DFT results

formula, case, theory, remark, energy of the transition state with respect to the separated reactants [eV], energy barrier with respect to the adsorbed state [eV], ΔE_rxn (separated reactants → adsorbed products) [eV], reaction energy from the separated reactants to the separated products [eV]
a-SiO2 slab with 4.1 surface OH per nm², "reaction [C2H3O2]* + Hf(OtBu)4 → OtBu* + [C2H3O2]Hf(OtBu)3 (Hf(OtBu)4 = tetrakis(tert-butoxo)hafnium) at a full inhibitor layer of acetic acid (bound by AcOH + OH* → C2H3O2* + H2O; 3.4 per nm²), less one molecule per cell,, in-plane cell area 1.45 nm²", HSE06-D3(BJ)//r2SCAN+rVV10, not checked against measurements; one patch of a glass that a learned potential made; the slab has a lower form, 0.11, 1.19, -0.34, -0.51